First-principles data

Formula & Space group & System & Method & Volume per atom [Å3/atom] \\
\hline
Ti$_4$SnSiC$_2$ & P-6m2 & +0.5% uniaxial strain along [11-20] & GGA-PBEsol & 14 \\